First-principles data

1. Nb$_3$PtS$_8$ (#164): rVV10 (remark: doubtful: the cell and its end members may not have kept one structure) excess enthalpy over a mechanical mixture of P-3m1 PtS$_2$ and P-3m1 NbS$_2$ 95.73 meV per atom